An O atom (bonded to 2 In and 1 Ga; 3.53 Å from the defect) at an O vacancy holding one H (charge +1; as H on metal; the missing O was bonded to 2 In and 1 Ga; nearest metals Ga at 1.9 Å, In at 2.1 Å, In at 2.7 Å, In at 3.5 Å and In at 3.6 Å) in amorphous InGaZnO4 was studied in HSE06 on r2SCAN geometries (remark: such values missed their lab check; a learned potential made the glass), where its quadrupole coupling C_Q of ¹⁷O equals 5.67 MHz.